Simulation summary

## Si3As4 (space group P-43m), S substituting for As, 1 in 16
DFT (LDA) results
a: 5.233 Å
mean dopant–neighbour distance over the 3 closest atoms: 2.297 Å
relative change in volume per atom: -1.128 %

## In₃PSb₂ (space group P3m1), Ge-for-Sb substitution (site 2 of 2), 5.56% Ge
DFT (r2SCAN) results
a: 4.462 Å
unit-cell edge length c: 11.02 Å
mean dopant–neighbour distance over the 4 closest atoms: 2.609 Å
relative change in volume per atom: -0.858 %